Simulation summary

WC run on AlGa2InP4 [P1], neutral Va_{Ga} (site 2 of 2), 48-atom cell, μ_i = μ_i(pure element) (remark: doubtful: it includes the strain energy of another functional's geometry) finished: defect formation energy = 4.45 eV